First-principles data

K₃RbSeTe₄ (Imm2, no. 44), -1.5% (001) biaxial strain
functional: DFT (PBE)
remark: doubtful
distance from Rb to its farthest first-shell neighbor: 3.779 Å

Rb₂Pd₃Se₄ (Fddd, no. 70), +2% strain applied along the [010] axis
functional: DFT (PBEsol)
distance from Rb to its farthest first-shell neighbor: 4.227 Å
average strain perpendicular to the loading direction: -0.657 %

Tl₅RbCl₅Br (Pmmm, no. 47), -0.8% (001) biaxial strain
functional: DFT (PBE)
distance from Rb to its farthest first-shell neighbor: 3.347 Å
strain perpendicular to the (001) plane: 0.772 %

Rb₂CuCl₄ (rubidium tetrachlorocuprate(II)) (Cmce, no. 64), +1% (001) biaxial strain
functional: DFT (PBEsol)
distance from Rb to its farthest first-shell neighbor: 3.537 Å
strain perpendicular to the (001) plane: -0.625 %

RbMg4ScAs4 (P2/m), +2% biaxial strain in the (001) plane
functional: DFT (PBEsol)
distance from Rb to its farthest first-shell neighbor: 3.722 Å
strain perpendicular to the (001) plane: -1.325 %